Computed values

Compound	Symmetry	Functional	Electronic DOS at the Fermi energy [per eV per atom]
Au$_{6}$Ag$_{6}$Ba	Immm	DFT-r2SCAN	0.25